Calculated properties

BiSnS2Cl (space group C2/m) by r2SCAN+rVV10 -> Bi-site V_zz -15.8 ×10²¹ V/m², bismuth electric field gradient (EFG) asymmetry parameter 0.28, Bi quadrupolar coupling magnitude 162 MHz, Bi NQR frequency ν_NQR (highest line) 26.8 MHz, Cl-site V_zz -7.50 ×10²¹ V/m², chlorine electric field gradient (EFG) asymmetry parameter 0.18